{"formula": "CuAu", "sg": "Pmma", "xc": "LDA", "DOS within ~0.2 eV of E_F [states/eV per atom]": 0.269, "Fermi velocity averaged over the Fermi surface [10⁵ m/s]": 10.69}
{"formula": "In4HgSeTe2", "sg": "P2/m", "xc": "HSE06", "remark": "doubtful: differences from other cells or methods may come from unequal k-meshes, smearings or other settings", "DOS within ~0.2 eV of E_F [states/eV per atom]": 0.331}
{"formula": "Ca-Au compound Ca2Au", "sg": "Cmce", "case": "-1% uniaxial strain along [100]", "xc": "r²SCAN", "DOS within ~0.2 eV of E_F [states/eV per atom]": 0.746}
{"formula": "Ti2ZnN", "sg": "P63/mmc", "case": "-1% biaxial strain in the (0001) plane", "xc": "WC", "DOS within ~0.2 eV of E_F [states/eV per atom]": 0.585}
{"formula": "Ru-Pt-Al compound RuPt2Al4", "sg": "R-3m", "case": "+2% uniaxial strain along [0001], other dimensions held", "xc": "GGA-PBEsol", "DOS within ~0.2 eV of E_F [states/eV per atom]": 0.261, "strain energy per atom [meV/atom]": 5.252, "uniaxial stress σ (positive in tension) [GPa]": 5.477}
{"formula": "C2GeSi7", "sg": "R3m", "xc": "r2SCAN+SOC", "DOS within ~0.2 eV of E_F [states/eV per atom]": 0.105}
{"formula": "Mg-Y-Sn compound Mg2Y3Sn", "sg": "P-3m1", "xc": "r2SCAN-L", "DOS within ~0.2 eV of E_F [states/eV per atom]": 0.647}
{"formula": "MnFe2Si", "sg": "Fm-3m", "case": "+1.6% biaxial strain in the (110) plane", "xc": "HSE06", "DOS within ~0.2 eV of E_F [states/eV per atom]": 0.328, "degree of spin polarisation around E_F [%]": -23.06, "highest spin moment of any atom [μB]": 3.734}
{"formula": "LuNi2B2C", "sg": "I4/mmm", "xc": "SCAN", "DOS within ~0.2 eV of E_F [states/eV per atom]": 0.496}
{"formula": "Ag4Zn", "sg": "Immm", "xc": "HSE06", "DOS within ~0.2 eV of E_F [states/eV per atom]": 0.229}
{"formula": "titanium zinc germanide TiZn2Ge", "sg": "P4/mmm", "xc": "LDA", "DOS within ~0.2 eV of E_F [states/eV per atom]": 0.311, "Fermi velocity averaged over the Fermi surface [10⁵ m/s]": 6.241}
{"formula": "Na-Cu compound NaCu2", "sg": "Fd-3m", "xc": "r²SCAN", "DOS within ~0.2 eV of E_F [states/eV per atom]": 0.263, "orientationally averaged unscreened plasma frequency [eV]": 5.838, "directionally averaged resistivity–mean free path product [10⁻¹⁶ Ω m²]": 12.53}
{"formula": "CsCl-type RhAl", "case": "-2% biaxial strain in the (110) plane", "xc": "rev-vdW-DF2", "DOS within ~0.2 eV of E_F [states/eV per atom]": 0.312, "Fermi velocity averaged over the Fermi surface [10⁵ m/s]": 5.135, "strain energy per atom [meV/atom]": 13.34, "mean in-plane stress (negative in compression) [GPa]": -8.313}
{"formula": "Mo-Pd-Au compound MoPd2Au2", "sg": "P-3m1", "xc": "rev-vdW-DF2", "DOS within ~0.2 eV of E_F [states/eV per atom]": 0.804}
{"formula": "Mn-Ir compound MnIr5", "sg": "Cmmm", "xc": "r²SCAN", "DOS within ~0.2 eV of E_F [states/eV per atom]": 0.804, "degree of spin polarisation around E_F [%]": 23.06, "highest spin moment of any atom [μB]": 3.474}
{"formula": "PdSnSb2", "sg": "Cmmm", "xc": "HISS", "DOS within ~0.2 eV of E_F [states/eV per atom]": 0.394, "Fermi velocity averaged over the Fermi surface [10⁵ m/s]": 8.681}